DFT results

monoclinic Tl2MgNp3O12 in C2/m / r²SCAN / electron density of states mass 22 m_e / effective density of conduction states at 300 K 2.6e+21 per cm³ / distance to the next conduction band of its spin 0.00 eV / distance to the conduction bottom of the other spin 0.01 eV / hole density of states mass 20 m_e / effective density of valence states at 300 K 2.2e+21 per cm³
tetragonal TaCo2Ru in P4/mmm / r²SCAN / mean interband ε2 from 800 to 2500 nm 36
monoclinic Tl3Y2SbS6 in C2/m / r2SCAN+rVV10 / bulk over shear modulus 1.84 / longitudinal sound speed 3.88 km/s / transverse sound speed 2.18 km/s / mean sound speed 2.43 km/s / Debye temperature 245 K / minimum lattice thermal conductivity 0.53 W/(m K)
orthorhombic Cr2RhTe4 in Fdd2 / r²SCAN / volume 24 Å³/atom
KNa2RhF6 in P21/c / r2SCAN with spin–orbit coupling / r2SCAN gap with the coupling 2.70 eV
hexagonal CaRh3Ge2 in P6/mmm / r²SCAN / absorption of a small sphere in water (400 to 700 nm) 22 μm²/μm³ / absorption of a small sphere in water (700 to 1350 nm) 3.6 μm²/μm³
triclinic Pd4Cu5Ge in P-1 / r²SCAN / nearest neighbours (Pd–Ge) 2.48 Å / nearest neighbours (Cu–Cu) 2.56 Å
tetragonal TaVMn2Ir2Al2 in P-4m2 / r²SCAN / bulk modulus 252 GPa
tetragonal LaRhSb2 in P4/nmm / r2SCAN+rVV10 / absorption of a small sphere in water (400 to 700 nm) 19 μm²/μm³ / absorption of a small sphere in water (700 to 1350 nm) 6.3 μm²/μm³
Fr2RbYbCl6 in Fm-3m / r2SCAN+rVV10 / net moment 0.1 μB/atom
cubic CuAuSb in F-43m, recoil-free γ-ray resonance absorption by gold-197 / r²SCAN / quadrupole splitting (Au) 0.00 mm/s
rhombohedral CaMgIn4S8 in R3m / r2SCAN with spin–orbit coupling / valence spin splitting 0.00 meV / conduction spin splitting 0.00 meV
monoclinic Mn(NH2SO3)2·4H2O in P21/c / r2SCAN+U+rVV10 shifted to the HSE06 gap / refractive index at long wavelengths 1.57 / electronic permittivity 2.46 / refractive index at 589 nm 1.58 / birefringence at long wavelengths 0.043 / birefringence at 589 nm 0.044 / Abbe number 78
La4SnPS2 in P2/m / r2SCAN+rVV10 / mean Bader charge (La) 1.61 e / mean Bader charge (Sn) -1.69 e / mean Bader charge (P) -1.81 e / mean Bader charge (S) -1.47 e
hexagonal K4Na2BiSb in P-6m2 / r2SCAN+rVV10 / volume 38 Å³/atom
MgZn2Ga in Cmcm / r²SCAN / bulk modulus 72 GPa